Simulation summary

Calculations on BaSeS in Cc with PBE+D3 yield a calculated minimum direct energy gap of 1.056 eV.
Calculations on zinc-blende Sn0.5Ge0.5(110) (H-passivated thin film, t = 4.4 Å) with PW91 yield a calculated minimum direct energy gap of 1.661 eV.